LAK ΔSCF on r²SCAN geometries run on InGaZnO4 (amorphous, low density, 5.53 g/cm³), Zn atom (neighbours O at 1.88, 2.01, 2.02 and 2.06 Å; nearest metal Ga at 2.81 Å), pristine structure from quench run 4 (remark: not checked against measurements; a learned potential made the glass) finished: Zn 2p BE shift vs. mean Zn BE of the defect-free film = 0.00 eV
ωB97M-V//r²SCAN+rVV10 run on a-HfO2 slab with 6.7 surface OH per nm², reaction [C4H9S]* + Hf(MeCp)2Me(OMe) → Me* + [C4H9S]Hf(MeCp)2(OMe) (Hf(MeCp)2Me(OMe) = methoxo(methyl)bis(methylcyclopentadienyl)hafnium) at a full inhibitor layer of butanethiol (bound by BuSH + OH* → C4H9S* + H2O; 3.3 per nm²), A = 1.19 nm² per cell (remark: not checked against measurements; one patch of a glass that a learned potential made) finished: energy of the transition state with respect to the separated reactants = 0.32 eV, activation barrier from the adsorbed state = 1.57 eV, ΔE_rxn (separated reactants → adsorbed products) = -0.07 eV, reaction energy to the fully separated products, referenced to the separated reactants = 0.68 eV
r²SCAN on HSE06 geometries run on α-quartz silica, complex formed by a carbon-for-silicon substitution and a carbon-for-silicon substitution, charge +1, spin 1/2, about C1 symmetry, nucleus: C with 3 O at 1.20 to 1.34 Å, part of the defect, 2.62 Å from the atom with the most spin (remark: in a test radical the isotropic part was over 25% off the all-electron value) finished: carbon-13 contact hyperfine coupling = -0.27 MHz, axial component b of the carbon-13 hyperfine tensor (A∥ = a + 2b) = 0.90 MHz
transition-state theory on r²SCAN+rVV10 run on clean (0001) surface of ruthenium, (cyclopentadienyl)tris(dimethylamido)hafnium adsorbed on a full inhibitor layer of hexafluoroacetylacetone (enol) (bound by Hhfac → C5HO2F6* + ½ H2; 2.5 per nm²), A = 1.57 nm² per cell (remark: not checked against measurements; with estimated vibrations) finished: E_a(molecular desorption, 250 °C) in the Arrhenius rate law = 0.72 eV, log10 A (s⁻¹), molecular desorption, 250 °C = 19.1, log10(k_des/s⁻¹) for molecular desorption at 150 °C = 10.5, log10(k_des/s⁻¹) for molecular desorption at 250 °C = 12.2
HSE06-D3(BJ)//r²SCAN+rVV10 run on Si(110), with one H on each top Si atom, etch step (*Si)(*SiH)SiF2 + HF(g) → (*SiH)SiF3 + *SiH (HF breaking the Si-Si back bond; once the site has reacted with 1 HF), 1.25 nm² cell (remark: its k-points omit Γ, so the gap may be too wide) finished: calculated electronic band gap of the thin slab prior to the step, with surface states included = 2.49 eV, energy of the highest occupied state of the initial slab, referenced to vacuum = -5.75 eV, E_LUMO − E_vac of the slab before reaction = -3.26 eV, calculated E_g of the thin slab at the TS, surface states included = 2.37 eV, calculated band gap of the thin slab with adsorbed products, including surface states = 2.55 eV
r²SCAN-D4//ωB97X-D3(BJ) run on Cl⁻ formation from gaseous TeOCl2 by electron-induced ion-pair dissociation, leaving TeOCl⁺ (remark: not checked against measurements) finished: thermochemical threshold E_th(0 K) = 8.27 eV
r²SCAN+rVV10 run on boron- and lutetium-codoped wurtzite AlN, with 8.33% and 8.33% of cation sites occupied, respectively, cell relaxed to zero stress, single Al40B4Lu4N48 SQS, all units switched together via the layered hexagonal phase (remark: not checked against measurements) finished: ferroelectric switching barrier = 261.9 meV per formula unit, energy difference between the reversed and initial states at fixed dopant positions = -10.8 meV per formula unit, ½ΔP on switching, c-axis component = 132.5 μC cm⁻²
r²SCAN+rVV10//rev-vdW-DF2 run on C2H2* → CHC* + H* on Mo(110) (remark: the same calculation in rev-vdW-DF2 missed its lab check) finished: barrier height from the adsorbed reactant to the transition state = 1.12 eV, transition-state energy referenced to the vapor-phase reactant = -3.34 eV